compound & case & theory & remark & quadrupole coupling C_Q of ¹¹⁵In [MHz] \\
\hline
reduced-density amorphous InGaZnO$_{4}$ (ρ = 4.75 g cm⁻³) & In atom (bonded to 5 O at 2.07 to 2.27 Å), non-defective cell, melt-quench realization 3 & HSE06 on r2SCAN geometries & such values missed their lab check, which had only other elements; a learned potential made the glass & -231 \\